Computed values

At the r²SCAN on r²SCAN+rVV10 geometries level, a surface Ru atom (bonded to 2 H and 9 Ru; level with the adsorbate-free surface's top heavy atom; one of 2 alike) beside reacted CF2 (turned into CHF2 (with H from the slab, on Ru)) on H/Ru(0001) (1 ML, fcc hollow) (coverage 0.99 × 10¹⁴ cm⁻²) (remark: other products may be lower) shows a ground-state QTAIM charge of Ru of 0.14 e, a Bader charge of Ru with the core hole (hole charge included) of -0.17 e and a CLS_max − CLS_min for Ru 3d5/2 over like atoms (initial state) of 0.10 eV.

At the r²SCAN on r²SCAN+rVV10 geometries level, a surface Ru atom (bonded to 6 Al and 4 Ru, and to N and Si of the adsorbate; 0.2 Å above the adsorbate-free surface's top heavy atom; one of 2 alike) beside intact adsorbed SiH2(NMe2)2 on bare RuAl(110) surface (coverage 1.00 × 10¹⁴ cm⁻²) (remark: at best metastable, as a reacted form is lower) shows a ground-state QTAIM charge of Ru of -1.45 e and a Bader charge of Ru with the core hole (hole charge included) of -1.33 e.

At the r²SCAN+rVV10 level, Ru single atom on pristine 1H-phase MoSe$_2$ monolayer, free-standing (at its adsorption site) shows a Bader effective charge of Ru, positive for electron loss of 0.23 e, a Hirshfeld moment on Ru of 1.35 Bohr magnetons, a total magnetization of 2 Bohr magnetons, a closest Ru–Se distance of 2.35 Å and a closest Ru–Mo distance of 2.75 Å.

According to DFT-r2SCAN, an added Ru atom in a-HfAl$_2$O$_5$ (q = -1, average of the lowest-energy sites of the cells) (remark: a learned potential made the glass) has a Bader effective charge of Ru, positive for electron loss of -0.36 e and a total magnetization of 1 Bohr magnetons.